Calculated properties

Task: estimate the hybrid DFT (HSE06) result for SrFeSn(PO4)3 in No. 148.
Answer: sizes of the largest moments within atomic spheres (Fe) 4.12 μB